Simulation summary

[r2SCAN meta-GGA] diamond cubic Si [Fd-3m], B on Si's site next to interstitial Ni, charge -1, C3v symmetry, local vibrational mode: the only one found about its light atoms (remark: further local modes may be missing): harmonic wavenumber = 757 cm-1, harmonic wavenumber (64-site cell, one k-point) = 740 cm-1, harmonic wavenumber (¹⁰B in place of ¹¹B at the defect's B) = 790 cm-1, harmonic wavenumber (³⁰Si in place of ²⁸Si at a Si 2.03 Å from the defect's B) = 755 cm-1
[rev-vdW-DF2] amorphous SiO2 with 4.1 OH per nm², band of the O-H stretch of hydrogen-bonded OH bonded to Si (the higher in wavenumber of 2 such; one mode per cell) at the reacting site before the step O-H* + SiMe3(NMe2) → O-SiMe2(NMe2)* + CH4, 1.5 nm² cell (remark: such values missed their lab check in r2SCAN+rVV10; one small patch, and a learned potential made the glass): harmonic wavenumber = 3445 cm-1